DFT (r2SCAN) gives CsAs4F13 (No. 82) a mean on-site interatomic force constant (IFC) for Cs of 32 N/m, a mean on-site interatomic force constant (IFC) for As of 422 N/m and a mean on-site interatomic force constant (IFC) for F of 139 N/m.
DFT (r2SCAN) gives brown phase BaNd2CuO5 a mean on-site interatomic force constant (IFC) for Ba of 85 N/m, a mean on-site interatomic force constant (IFC) for Nd of 224 N/m, a mean on-site interatomic force constant (IFC) for Cu of 250 N/m and a mean on-site interatomic force constant (IFC) for O of 141 N/m.
r²SCAN+rVV10 gives Na3GeTe3 (No. 14) a mean on-site interatomic force constant (IFC) for Na of 22 N/m, a mean on-site interatomic force constant (IFC) for Ge of 178 N/m and a mean on-site interatomic force constant (IFC) for Te of 73 N/m.
DFT (r2SCAN) gives Ni5Si (No. 65) a mean on-site interatomic force constant (IFC) for Ni of 174 N/m and a mean on-site interatomic force constant (IFC) for Si of 133 N/m.
DFT (r2SCAN) gives KGdP4O12 (C2/c) a mean on-site interatomic force constant (IFC) for K of 30 N/m, a mean on-site interatomic force constant (IFC) for Gd of 215 N/m, a mean on-site interatomic force constant (IFC) for P of 1034 N/m and a mean on-site interatomic force constant (IFC) for O of 387 N/m.
r²SCAN+U gives Na2MnSiO4 (No. 7) a mean on-site interatomic force constant (IFC) for Na of 66 N/m, a mean on-site interatomic force constant (IFC) for Mn of 182 N/m, a mean on-site interatomic force constant (IFC) for Si of 711 N/m and a mean on-site interatomic force constant (IFC) for O of 267 N/m.
r²SCAN+U gives Ba2CoNbO6 (I4/mmm) a mean on-site interatomic force constant (IFC) for Ba of 120 N/m, a mean on-site interatomic force constant (IFC) for Co of 198 N/m, a mean on-site interatomic force constant (IFC) for Nb of 409 N/m and a mean on-site interatomic force constant (IFC) for O of 161 N/m.
r²SCAN+rVV10 gives SnGeS3 (No. 14) a mean on-site interatomic force constant (IFC) for Sn of 66 N/m, a mean on-site interatomic force constant (IFC) for Ge of 257 N/m and a mean on-site interatomic force constant (IFC) for S of 130 N/m.
DFT (r2SCAN) predicts that zeolite Li-ABW (LiAlSiO4·H2O) has a mean on-site interatomic force constant (IFC) for Li of 83 N/m, a mean on-site interatomic force constant (IFC) for Al of 472 N/m, a mean on-site interatomic force constant (IFC) for H of 279 N/m, a mean on-site interatomic force constant (IFC) for Si of 771 N/m and a mean on-site interatomic force constant (IFC) for O of 394 N/m.
DFT (r2SCAN) predicts that CsCaP3O9 (No. 62) has a mean on-site interatomic force constant (IFC) for Cs of 31 N/m, a mean on-site interatomic force constant (IFC) for Ca of 144 N/m, a mean on-site interatomic force constant (IFC) for P of 1039 N/m and a mean on-site interatomic force constant (IFC) for O of 381 N/m.
r²SCAN+rVV10 predicts that In2Te3 (No. 109) has a mean on-site interatomic force constant (IFC) for In of 117 N/m and a mean on-site interatomic force constant (IFC) for Te of 93 N/m.
DFT (r2SCAN) gives BeGeAsP (No. 9) a mean on-site interatomic force constant (IFC) for Be of 139 N/m, a mean on-site interatomic force constant (IFC) for Ge of 217 N/m, a mean on-site interatomic force constant (IFC) for As of 192 N/m and a mean on-site interatomic force constant (IFC) for P of 205 N/m.